Calculated properties

cubic Ca(111) on body-centered tetragonal In(101) was studied in r2SCAN+rVV10, where its work of interfacial separation equals 1.54 J/m2, its smallest cross-interface atomic separation equals 3.11 Å and its junction contact potential equals -0.767 eV. Within r2SCAN meta-GGA, Ni₅Co₃ (P2/m) is found to have a Wad on MgO(001) (r2SCAN) of 0.77 J/m2 and a r2SCAN wetting ratio Wa/Wc on MgO(001) substrates of 0.14. Within r2SCAN+rVV10, rock-salt CdO(100) on monoclinic Zn₃Mo₂O₉(001) is found to have a work of interfacial separation of 1.09 J/m2, a smallest cross-interface atomic separation of 1.99 Å and an interface dipole potential step ΔV of -1.22 eV. Within r2SCAN+rVV10, cubic NaF(100) on orthorhombic BaSiO₃(001) is found to have a work of interfacial separation of 0.415 J/m2, a smallest cross-interface atomic separation of 2.36 Å and an interface dipole potential step ΔV of -0.0967 eV. tetragonal Sr₂Nb₅O₉(001) on top of cubic SrO(100) was studied in r2SCAN+rVV10 with HSE06 band edges (remark: this method failed a lab check: a barrier's change between two metals on one substrate), where its n-SBH equals 1.28 eV and its p-SBH equals 3.49 eV. Im-3m W(100) on Fm-3m Cu(100), fit 4 was studied in r2SCAN+rVV10, where its work of interfacial separation equals 4.11 J/m2, its smallest cross-interface atomic separation equals 2.45 Å and its junction contact potential equals -0.473 eV. Be₂OsRe₃Zr₃ (P4₃22) was studied in r2SCAN meta-GGA, where its net magnetization equals 0.00 μB/atom. Within r2SCAN+rVV10 with HSE06 band edges, scheelite-type HfGeO₄(112)/zircon-type ZrSiO₄(100) is found to have a valence-band edge of HfGeO₄ above that of ZrSiO₄ of 0.325 eV and a conduction-band edge of HfGeO₄ above that of ZrSiO₄ of 0.0784 eV.